Computed values

Formula, Space group, Method, net magnetic moment μ [μ_B/atom]
lithium manganese phosphate (LiMnPO₄), "I4̄, No. 82", revPBE, 0.71